At the HSE06 level, orthorhombic HKSn (Ama2) shows a largest Sn–ligand distance in the first coordination shell of 1.803 Å.
At the r2SCAN+SOC level, trigonal Pd2Tl3 (P-3m1) shows a calculated E_gap of 0.00 eV.
At the r2SCAN level, monoclinic MoTaW4 (Pm) shows a volume of 16.1 A^3/atom.
At the MACE-MPA-0 (machine-learned potential) level, ε-Au3In (-0.75% biaxial strain in the (001) plane) (remark: without LO-TO splitting) shows a highest-frequency Γ mode without LO–TO splitting of 128 1/cm.